We ran PBE on Sc<sub>2</sub>AlN<sub>3</sub> (space group I4/mmm, no. 139) and found that its volume per atom is 10.6 Å³/atom.
When HfV<sub>5</sub>CN<sub>5</sub> (space group P3m1, no. 156) ((0001) in-plane biaxial strain of -3.6%) is calculated with MACE-MPA-0 (machine-learned potential), the volume per atom is 9.2 Å³/atom.
We ran PBE on Sr<sub>2</sub>HfTiO<sub>6</sub> (space group P4/m, no. 83) ((001) in-plane biaxial strain of +0.75%) and found that its volume per atom is 13.3 Å³/atom.
We ran GFN1-xTB (tight binding) on GaAlP2 (space group Pmc21) (-1.2% uniaxial strain along [001]) and found that its volume per atom is 21.8 Å³/atom.
We ran PBEsol on NbMoPt6 (space group P-6m2) (+2% uniaxial strain along [0001]) and found that its volume per atom is 15.3 Å³/atom.
When In<sub>4</sub>PAsSb<sub>2</sub> (space group R3m, no. 160) ((0001) in-plane biaxial strain of -1.5%) is calculated with PET-MAD-S 1.6 (machine-learned potential), the volume per atom is 30.2 Å³/atom.
When LiPbNiF<sub>6</sub> (space group P-31c, no. 163) is calculated with PBE+U, the volume per atom is 13.1 Å³/atom.
We ran GFN1-xTB (tight binding) on ordered Hf<sub>0.25</sub>Ti<sub>0.75</sub>O<sub>2</sub> (space group P2, no. 3) ((001) in-plane biaxial strain of +1.5%) and found that its volume per atom is 9.9 Å³/atom.
When ordered SnS<sub>0.5</sub>Te<sub>0.5</sub> (space group Cm, no. 8) (uniaxial [100] strain of -3%) is calculated with PBE, the volume per atom is 28.4 Å³/atom.
When VCoB2 (space group I-4m2) (at 7.5 GPa) is calculated with PET-MAD-S 1.6 (machine-learned potential), the volume per atom is 8.0 Å³/atom.
When Ga<sub>6</sub>PAs<sub>5</sub> (space group P3m1, no. 156) ((10-10) in-plane biaxial strain of -1.2%) is calculated with r2SCAN, the volume per atom is 21.9 Å³/atom.
We ran PBE on Nb<sub>6</sub>As<sub>5</sub>P (space group C2, no. 5) ((001) in-plane biaxial strain of +1%) and found that its volume per atom is 17.7 Å³/atom.
We ran PBEsol+D3 on CdSnZn<sub>2</sub>O<sub>4</sub> (space group Imm2, no. 44) (P = 2.5 GPa) and found that its volume per atom is 13.7 Å³/atom.
When Hf<sub>2</sub>ZrSSe<sub>5</sub> (space group P3m1, no. 156) is calculated with vdW-DF-C09, the volume per atom is 24.2 Å³/atom.
When Hf<sub>2</sub>W<sub>2</sub>NbN<sub>5</sub> (space group Cm, no. 8) is calculated with LDA, the volume per atom is 10.5 Å³/atom.
We ran PBE on Y<sub>3</sub>Sc<sub>4</sub>N<sub>7</sub> (space group C2/m, no. 12) and found that its volume per atom is 12.9 Å³/atom.